We ran DFT-r2SCAN on Al1 Au1 La1 (P-6m2, hexagonal) and found that its spectral width of the hyperbolic regime is 0.00 eV and its interband ε_2 averaged over 800–2500 nm is 35.
We ran DFT-r2SCAN on As3 Ca2 Ga1 Pd4 (P-4m2, tetragonal) and found that its spectral width of the hyperbolic regime is 0.00 eV and its interband ε_2 averaged over 800–2500 nm is 32.
We ran DFT-r2SCAN on Co3 Si2 Y1 (Imma, orthorhombic) and found that its spectral width of the hyperbolic regime is 0.00 eV and its interband ε_2 averaged over 800–2500 nm is 35.
When Sr2NiIr2 (Immm) is calculated with DFT-r2SCAN, the spectral width of the hyperbolic regime is 0.56 eV and the interband ε_2 averaged over 800–2500 nm is 15.
We ran DFT-r2SCAN on Co3 Fe4 (I4/mmm, tetragonal) and found that its spectral width of the hyperbolic regime is 0.00 eV and its interband ε_2 averaged over 800–2500 nm is 17.
When Pt2 Ru1 Y5 (Pbam, orthorhombic) is calculated with DFT-r2SCAN, the spectral width of the hyperbolic regime is 0.00 eV and the interband ε_2 averaged over 800–2500 nm is 38.
We ran DFT-r2SCAN on Cu3 Sc1 Y2 (P4/mmm, tetragonal) and found that its spectral width of the hyperbolic regime is 0.00 eV and its interband ε_2 averaged over 800–2500 nm is 31.
When Rh1 Zr3 (Cmcm, orthorhombic) is calculated with DFT-r2SCAN, the spectral width of the hyperbolic regime is 0.00 eV and the interband ε_2 averaged over 800–2500 nm is 53.